Calculated properties

| formula | case | functional | remark | result |
|---|---|---|---|---|
| α-cristobalite SiO2(101) surface with 2.4 OSi(CH3)3 and 2.4 OH groups per nm² | surface O atom (bonded to H and Si, and to In of the adsorbate; 3.4 Å below the adsorbate-free surface's top heavy atom) beside intact adsorbed InMe3, at a coverage of 0.61/nm² | r2SCAN on r2SCAN+rVV10 geometries | one of several forms of this termination | Bader charge of O (ground state) -1.48 e; Bader charge of O (with the core hole, counting its charge) -1.02 e |
| OH-terminated amorphous Al2O3 (7.2 OH nm⁻²) | O atom (bonded to H and C; donating an H bond to O) of intact adsorbed acetic acid, at a coverage of 0.90/nm² | r2SCAN on r2SCAN+rVV10 geometries | one small patch, and a learned potential made the glass; the surface is metastable, as it has a lower form | Bader charge of O (ground state) -1.23 e; Bader charge of O (with the core hole, counting its charge) -0.72 e; adsorbate's gain of Bader electrons with the core hole (which overstates the charge transfer) 0.14 |
| hydroxylated (0001) slab of wurtzite ZnO (bridging OH: 5.6 nm⁻²) | surface O atom (bonded to H and Zn; accepting an H bond from O; 0.2 Å above the adsorbate-free surface's top heavy atom) beside the adsorbed product of the step O-H* + ZrCl4 → O-ZrCl3* + HCl, at a coverage of 0.92/nm² | r2SCAN on r2SCAN+rVV10 geometries | the slab has an unscreened polarization field; the product may have lower forms | Bader charge of O (ground state) -1.30 e; Bader charge of O (with the core hole, counting its charge) -0.80 e |
| β-Si3N4(0001) surface with 6.0 NH2 and 6.0 NH groups per nm² | O atom (bonded to C and Al; accepting 2 H bonds from N) of intact adsorbed AlMe2(OiPr), at a coverage of 0.67/nm² | r2SCAN on r2SCAN+rVV10 geometries | - | Bader charge of O (ground state) -1.38 e; Bader charge of O (with the core hole, counting its charge) -0.79 e; adsorbate's gain of Bader electrons with the core hole (which overstates the charge transfer) 0.10 |